First-principles data

According to r²SCAN on HSE06 geometries, Tc on Ga's site in wurtzite GaN (space group P63mc) (charge +1, spin 1/2, about Cs symmetry, nucleus: Ga with 4 N at 1.94 to 1.97 Å, 3.28 Å from the atom with the most spin, mean of 2 alike) has an e²qQ/h for ⁶⁹Ga of 6.88 MHz and an atomic spin population (Voronoi partitioning) of 0.002 electrons.
According to DFT-HSE06, the aluminum–lithium complex (Al$_{Ga}$–Li$_{Ga}$) in monoclinic Ga$_2$O$_3$ (charge -1, spin 1/2, on the Ga site with 4 O at a mean 1.84 Å and the Ga site with 6 O at a mean 2.00 Å, about C1 symmetry, nucleus: Ga with 6 O at 1.84 to 2.15 Å, 4.28 Å from the atom with the most spin) has an e²qQ/h for ⁶⁹Ga of -27.8 MHz, an EFG asymmetry (V$_{xx}$ − V$_{yy}$)/V$_{zz}$ of 0.66 and an atomic spin population (Voronoi partitioning) of 0.000 electrons.